## VRu (P4/mmm)
DFT-HSE06 results
near-Fermi-level density of states (DOS, window half-width ≈ 0.2 eV): 1.123 states/eV per atom
⟨v_F⟩: 4.142 10⁵ m/s

## LaPdAs (I41md)
SCAN+rVV10 results
near-Fermi-level density of states (DOS, window half-width ≈ 0.2 eV): 0.397 states/eV per atom

## orthorhombic In2Ga3AsBi4 (Imm2)
EV93 results
near-Fermi-level density of states (DOS, window half-width ≈ 0.2 eV): 0.068 states/eV per atom

## inverse perovskite La3InO, +2.25% uniaxial strain along [110], other dimensions held
DFT-PBEsol results
near-Fermi-level density of states (DOS, window half-width ≈ 0.2 eV): 0.631 states/eV per atom
total energy per atom referenced to zero strain: 4.822 meV/atom
σ (uniaxial, tension positive): 2.622 GPa